{"formula": "OH-terminated amorphous Al2O3 (7.2 OH nm⁻²)", "case": "reaction [C2H5O]* + Mo(cht)(CO)3 → [C2H5O]Mo(cht)(CO)2* + CO (Mo(cht)(CO)3 = tricarbonyl(cycloheptatriene)molybdenum) at a full inhibitor layer of ethanol (bound by EtOH + OH* → C2H5O* + H2O; 5.4 per nm²), less one molecule per cell,, simulation cell cross-section 1.11 nm²", "xc": "ωB97M-V//r2SCAN+rVV10", "remark": "not checked against measurements; one patch of a glass that a learned potential made; the slab has a lower form", "reaction energy to the adsorbed products, relative to the separated reactants [eV]": -0.12, "overall reaction energy, separated reactants to separated products [eV]": -0.10}